Computed values

Formula  Space group  Functional  Remark  Result
NaY2AgSe4  P2/m  LDA  doubtful  conduction-band effective mass 0.56 m0
Zn3Se2Te  P3m1  r2SCAN0  -  V/N 24.5 A^3/atom